Computed values

Calculations on bis(ethylcyclopentadienyl)ruthenium adsorbed on a full inhibitor layer of butanal (bound by butanal → C4H7O* + ½ H2; 5.6 per nm²), less one molecule per cell, on clean TiN (100) facet (1.78 nm² of surface per supercell) with r²SCAN+rVV10 yield a shortest distance from the molecule's H to an inhibitor's H of 2.23 Å, a height of the precursor's Ru above the undisturbed layer's top heavy atom of 1.6 Å and a net Bader charge of the adsorbed molecule of 0.01 e.